Computed values

Calculations on the neutral oxygen vacancy in Li$_{3}$Mn$_{3}$O$_{8}$ (R-3m, no. 166) (oxygen-rich environment) with r2SCAN yield a formation energy E$_{f}$ of 0.33 eV. Calculations on the neutral oxygen vacancy in Cu$_{2}$GdO$_{4}$ (C2/c, no. 15) (oxygen-rich environment) with r2SCAN yield a formation energy E$_{f}$ of 2.55 eV. Calculations on the neutral silver vacancy in AgInS$_{3}$SeSn (Ima2, no. 46) (silver-rich environment) with r2SCAN yield a formation energy E$_{f}$ of 1.36 eV. Calculations on the neutral cadmium vacancy in Cd$_{3}$I$_{5}$ (P3m1, no. 156) (cadmium-rich environment) with r2SCAN+rVV10 yield a formation energy E$_{f}$ of 0.86 eV. Calculations on the neutral gallium vacancy in AuGaZr$_{2}$ (Amm2, no. 38) (gallium-rich environment) with r2SCAN yield a formation energy E$_{f}$ of 2.36 eV. With r2SCANh, we obtain for a neutral O vacancy in Hg2Ta2O7 (Fd-3m) (O-rich) a formation energy E$_{f}$ of 1.96 eV. Calculations on the neutral calcium vacancy in AsCaIr (Pnma, no. 62) (calcium-rich environment) with r2SCAN yield a formation energy E$_{f}$ of 2.67 eV. With r2SCAN, we obtain for the neutral magnesium vacancy in AlAsMg$_{10}$P$_{20}$Si$_{8}$ (I-4, no. 82) (magnesium-rich environment) a formation energy E$_{f}$ of 4.02 eV.